r2SCAN with semicore states gives a Zn atom (bonded to 4 O at 1.94 to 2.10 Å) in amorphous InGaZnO4 generated with a cooling rate of 270 K/ps (quenched sample no. 3, free of defects) (remark: such values missed their lab check; a learned potential made the glass) a ⁶⁷Zn NQCC (C_Q) of 26.1 MHz.